DFT results

## Cs2H2FCl3 in Fmm2
r²SCAN results
distance from cesium to the furthest atom in its first coordination sphere: 3.543 angstrom

## ordered In₀.₇₅Ga₀.₂₅Te₀.₅Se₀.₅ in R3m, [11̄00]–[112̄0] shear strain: +0.75%
r2SCAN+D3(BJ) results
wavenumber of the lowest-lying optical phonon at the Brillouin zone centre (negative if imaginary): 17.21 cm⁻¹